Computed values

crystal & space group & theory & result \\
\hline
Cs$_{3}$Na$_{2}$CuF$_{9}$ & P$\bar{3}$m1, #164 & DFT-r2SCAN & average Bader volume of Cs 31.0 Å³; average Bader volume of Na 8.3 Å³; average Bader volume of Cu 6.9 Å³; average Bader volume of F 14.9 Å³ \\
Rb3Bi2ScS6 & C2/m & r2SCAN+rVV10 & average Bader volume of Rb 27.1 Å³; average Bader volume of Bi 22.1 Å³; average Bader volume of Sc 10.6 Å³; average Bader volume of S 31.1 Å³ \\
SrCaAu$_{2}$Bi$_{2}$ & P$\bar{3}$m1, #164 & r2SCAN+rVV10 & average Bader volume of Sr 20.6 Å³; average Bader volume of Ca 14.6 Å³; average Bader volume of Au 30.6 Å³; average Bader volume of Bi 35.2 Å³ \\
MgAl$_{2}$VO$_{6}$ & P1, #1 & r2SCAN+U & average Bader volume of Mg 4.5 Å³; average Bader volume of Al 3.2 Å³; average Bader volume of V 6.9 Å³; average Bader volume of O 12.3 Å³ \\
HfTiCSe & P$\bar{6}$m2, #187 & DFT-r2SCAN & average Bader volume of Hf 12.4 Å³; average Bader volume of Ti 9.3 Å³; average Bader volume of C 14.4 Å³; average Bader volume of Se 22.5 Å³ \\
Cs$_{2}$Mg$_{3}$ScF$_{12}$ & R$\bar{3}$m, #166 & DFT-r2SCAN & average Bader volume of Cs 38.5 Å³; average Bader volume of Mg 4.4 Å³; average Bader volume of Sc 8.0 Å³; average Bader volume of F 15.6 Å³ \\
wolframite-type MgMoO$_{4}$ & P2/c, #13 & DFT-r2SCAN & average Bader volume of Mg 4.8 Å³; average Bader volume of Mo 8.6 Å³; average Bader volume of O 13.0 Å³ \\
Mn$_{4}$ZnGa$_{3}$ & Pmmm, #47 & DFT-r2SCAN & average Bader volume of Mn 12.8 Å³; average Bader volume of Zn 14.4 Å³; average Bader volume of Ga 15.9 Å³ \\
C$_{4}$H$_{14}$Cl$_{2}$N$_{2}$OV & C2/c, #15 & r2SCAN+rVV10 & average Bader volume of N 10.0 Å³; average Bader volume of H 6.3 Å³; average Bader volume of V 8.8 Å³; average Bader volume of C 9.3 Å³; average Bader volume of O 16.2 Å³; average Bader volume of Cl 30.9 Å³ \\
Na2NiSi4O10 & P-1 & r2SCAN+U & average Bader volume of Na 9.0 Å³; average Bader volume of Ni 10.9 Å³; average Bader volume of Si 2.8 Å³; average Bader volume of O 17.0 Å³ \\
Al$_{4}$VO$_{7}$ & Cmcm, #63 & r2SCAN+U & average Bader volume of Al 3.5 Å³; average Bader volume of V 12.0 Å³; average Bader volume of O 15.9 Å³ \\
Ru$_{2}$AlSi & Fm$\bar{3}$m, #225 & DFT-r2SCAN & average Bader volume of Ru 17.9 Å³; average Bader volume of Al 4.3 Å³; average Bader volume of Si 10.4 Å³ \\
BaPdAgSb$_{2}$ & I$\bar{4}$m2, #119 & r2SCAN+rVV10 & average Bader volume of Ba 26.9 Å³; average Bader volume of Pd 22.8 Å³; average Bader volume of Ag 21.2 Å³; average Bader volume of Sb 28.5 Å³ \\
Cs$_{6}$AlAs$_{3}$ & P2$_{1}$/m, #11 & r2SCAN+rVV10 & average Bader volume of Cs 36.9 Å³; average Bader volume of Al 12.1 Å³; average Bader volume of As 47.2 Å³ \\
BaCu$_{4}$Ga$_{4}$ & I4/m, #87 & DFT-r2SCAN & average Bader volume of Ba 27.9 Å³; average Bader volume of Cu 17.1 Å³; average Bader volume of Ga 16.7 Å³ \\
Tl$_{2}$Pu$_{3}$TeO$_{12}$ & P$\bar{1}$, #2 & r2SCAN+U & average Bader volume of Tl 36.0 Å³; average Bader volume of Pu 15.3 Å³; average Bader volume of Te 8.6 Å³; average Bader volume of O 16.2 Å³ \\
SrAcAlS$_{4}$ & P2$_{1}$/m, #11 & r2SCAN+rVV10 & average Bader volume of Sr 19.4 Å³; average Bader volume of Al 4.8 Å³; average Bader volume of Ac 23.9 Å³; average Bader volume of S 32.0 Å³ \\
Mg$_{2}$Ir$_{5}$GeB$_{2}$ & P4/mbm, #127 & DFT-r2SCAN & average Bader volume of Mg 5.1 Å³; average Bader volume of Ir 19.0 Å³; average Bader volume of Ge 11.3 Å³; average Bader volume of B 6.4 Å³ \\
VPtGe & P2$_{1}$/m, #11 & DFT-r2SCAN & average Bader volume of V 10.6 Å³; average Bader volume of Pt 19.6 Å³; average Bader volume of Ge 14.2 Å³ \\
DyIr2Si2 & #129 & DFT-r2SCAN & average Bader volume of Dy 15.3 Å³; average Bader volume of Ir 23.4 Å³; average Bader volume of Si 10.2 Å³ \\
Sc$_{3}$Pd$_{2}$Si$_{3}$ & Cmcm, #63 & DFT-r2SCAN & average Bader volume of Sc 11.3 Å³; average Bader volume of Pd 21.4 Å³; average Bader volume of Si 19.8 Å³ \\
orthorhombic LuFeO$_{3}$ & - & r2SCAN+U & average Bader volume of Lu 11.5 Å³; average Bader volume of Fe 7.3 Å³; average Bader volume of O 12.0 Å³ \\
HfTi$_{4}$Ta & C2/m, #12 & DFT-r2SCAN & average Bader volume of Hf 23.1 Å³; average Bader volume of Ti 15.2 Å³; average Bader volume of Ta 27.0 Å³ \\
SrCaGa2Al2 & P-3m1 & DFT-r2SCAN & average Bader volume of Sr 21.1 Å³; average Bader volume of Ca 15.2 Å³; average Bader volume of Ga 37.7 Å³; average Bader volume of Al 19.4 Å³ \\